DFT results

* ReVS4 [P-3m1]: PBE+D3(BJ) ΔHf -0.72 eV per atom
* B3N2P [C2/m]: PET-OMat-S (machine-learned potential) (remark: doubtful: it includes the strain energy of another functional's geometry) ΔHf -0.54 eV per atom
* La2AuAlSe5 [P3m1]: GGA-PBEsol (remark: doubtful: it includes the strain energy of another functional's geometry) ΔHf -1.09 eV per atom
* InGa2AlO6 [Cm]: TPSS (remark: doubtful: it includes the strain energy of another functional's geometry) ΔHf -2.00 eV per atom
* tetragonal AuCuCl₂ [P4/mmm, #123]: GGA-PBE ΔHf -0.03 eV per atom
* trigonal Cd₂Zn₂S₃Te [P3m1, #156]: GGA-PBEsol (remark: doubtful: it includes the strain energy of another functional's geometry) ΔHf -0.54 eV per atom
* monoclinic MgHgAs₂O₇ [C2, #5]: GGA-PBE (remark: doubtful: it includes the strain energy of another functional's geometry) ΔHf -1.27 eV per atom
* monoclinic HfZr₄Ti₃Si₈ [Pm, #6]: GGA-PBE ΔHf -0.84 eV per atom
* tetragonal Rb₃PtO₂ [P4₂/mnm, #136]: LAK (remark: doubtful: it includes the strain energy of another functional's geometry) ΔHf -1.18 eV per atom
* tetragonal Pb₂ZrHfO₆ [P4mm, #99]: vdW-DF-C09 ΔHf -2.78 eV per atom
* trigonal In₃NP₂ [P3m1, #156]: LAK (remark: doubtful: it includes the strain energy of another functional's geometry) ΔHf -0.20 eV per atom
* cubic TiNiZn₂ [Fm3̄m, #225]: GGA-PBEsol ΔHf -0.25 eV per atom